Fe-Ni-Al compound FeNiAl2 (P4/mmm)
functional: r2SCAN meta-GGA
volume: 12 Å³/atom